crystal	symmetry	case	theory	result
L12 ZnPt3	-	-	DFT (PBEsol)	softest optical mode frequency at q = 0 (negative if unstable) 112.0 1/cm
SrZn5	P6/mmm	-	DFT (PBEsol)	density of states within about 0.2 eV of the Fermi energy 0.375 states/eV per atom
HfRuI6	P-31m	(0001) plane strained biaxially by -1.5%	HSE06+D3	softest optical mode frequency at q = 0 (negative if unstable) -32.23 1/cm
PbRuTeO6	P312	+1% biaxial strain in the (0001) plane	SOGGA	atomic volume 14 Å³/atom